With r2SCAN+rVV10, we obtain for the (001) surface of AgCuHgSiS4 [I-4] an E_surf of 0.48 J/m².

Calculations on the (211) surface of ZnIn5O8 [F-43m] with r²SCAN yield an E_surf of 0.87 J/m².

With r²SCAN, we obtain for CaNi2Zn3 (21-30) [P6/mmm, hexagonal] (no spin) an E_surf of 1.36 J/m².

With r²SCAN, we obtain for the (30-31) surface of WC-type NbN [P-6m2] an E_surf of 2.93 J/m².

Calculations on B4Mo3Ti3 (100) [Amm2, orthorhombic] with r²SCAN yield an E_surf of 3.50 J/m².

Calculations on Co2In4Sc3 (21-30) [P-6, hexagonal] with r²SCAN yield an E_surf of 1.31 J/m².

With r²SCAN, we obtain for Heusler GaNbNi2 (111) (no spin) an E_surf of 2.02 J/m².

With r2SCAN+rVV10, we obtain for As2CaRh (310) [Pnma, orthorhombic] an E_surf of 0.99 J/m².

With r²SCAN, we obtain for ordered Hf0.2Zr0.8C (001) [I4/mmm, tetragonal] an E_surf of 1.70 J/m².

Calculations on AlCNbTi (10-10) [P-3m1, trigonal] with r²SCAN yield an E_surf of 2.14 J/m².

With r2SCAN+rVV10, we obtain for tungsten tetrachloride (100) [C2/m, monoclinic] an E_surf of 0.15 J/m².

With r²SCAN, we obtain for AlFe4Ni15 (100) [P4/mmm, tetragonal] an E_surf of 2.60 J/m².

Calculations on the (111) surface of In3Si23 [Pm-3n] with r²SCAN yield an E_surf of 0.95 J/m².

With r2SCAN+rVV10, we obtain for BaBi2Pb2 (110) [I4/mmm, tetragonal] an E_surf of 0.41 J/m².

With r²SCAN, we obtain for the (100) surface of RhZn [Pm-3m] an E_surf of 2.15 J/m².

With r²SCAN, we obtain for B8Mn3Mo3 (015) [Pmm2, orthorhombic] an E_surf of 2.23 J/m².

With r²SCAN, we obtain for the (2-1-12) surface of CaAs2O6 [P-31m] an E_surf of 0.98 J/m².

With r2SCAN+rVV10, we obtain for BrCs2O2 (100) [C2/m, monoclinic] an E_surf of 0.27 J/m².

With r²SCAN, we obtain for InMo4O6 (100) [P4/mbm, tetragonal] an E_surf of 0.90 J/m².

Calculations on CrFeO6Y2 (10-1) [P21/c, monoclinic] with r²SCAN yield an E_surf of 1.59 J/m².

Calculations on the (01-12) surface of Lu3Mg2CrS8 [R-3m] with r²SCAN (remark: may be polar) yield an E_surf of 0.80 J/m².

With r²SCAN, we obtain for NaO13Ti8 (12-32) [R-3, rhombohedral] (remark: perhaps lowered by a distortion) an E_surf of 1.02 J/m².

Calculations on BiRhTe (100) [P213, cubic] with r2SCAN+rVV10 yield an E_surf of 0.98 J/m².

Calculations on Cd3Cs2Te4 (123) [Ibam, orthorhombic] with r2SCAN+rVV10 yield an E_surf of 0.31 J/m².

With r²SCAN, we obtain for AlTb2 (011) [Pnma, orthorhombic] (remark: perhaps lowered by a distortion) an E_surf of 1.21 J/m².

Calculations on the (001) surface of Zr4N [P2/m] with r²SCAN yield an E_surf of 1.84 J/m².

Calculations on As2Ba3P (11-20) [P-62m, hexagonal] with r²SCAN yield an E_surf of 0.57 J/m².

Calculations on AsMn3 (110) [Cmcm, orthorhombic] with r²SCAN yield an E_surf of 0.81 J/m².

Calculations on lithium vanadium pyrophosphate (11-1) [P21, monoclinic] with r2SCAN+rVV10 (remark: may be polar) yield an E_surf of 1.12 J/m².

Calculations on BCo2ErFe2 (221) [Cmm2, orthorhombic] with r²SCAN yield an E_surf of 2.34 J/m².

With r²SCAN, we obtain for N5NaTa3 (043) [Cmcm, orthorhombic] an E_surf of 1.17 J/m².

With r²SCAN, we obtain for CdNi6Y12 (100) [Im-3, cubic] an E_surf of 1.20 J/m².